## SrBiO3(10-1) covered by cubic BN(110)
r2SCAN+rVV10 with HSE06 band edges results
VBM of the film relative to the substrate: -0.52 eV
CBM of the film relative to the substrate: 4.18 eV

## CuInSe2(110) covered by ZnGeAs2(110)
HSE06 hybrid DFT results
remark: not checked against measurements
VBM of the film relative to the substrate: 0.29 eV
CBM of the film relative to the substrate: 0.60 eV

## ZnSe(110) covered by La2Zr2O7(110)
r2SCAN+rVV10 with HSE06 band edges results
VBM of the film relative to the substrate: -1.95 eV
CBM of the film relative to the substrate: 1.25 eV

## MnF2(100) covered by LaYO3(100)
r2SCAN+rVV10 with HSE06 band edges results
VBM of the film relative to the substrate: -1.07 eV
CBM of the film relative to the substrate: 0.47 eV